{"formula": "SrTi₄N₆", "sg": "Cmcm", "xc": "DFT (r2SCAN)", "nearest neighbours (Ti–N) [Å]": 1.88, "nearest neighbours (Sr–N) [Å]": 2.49}
{"formula": "La₂Ni₃RuSi₄", "sg": "P4̄m2", "xc": "DFT (r2SCAN)", "energy of formation [eV per atom]": -0.81}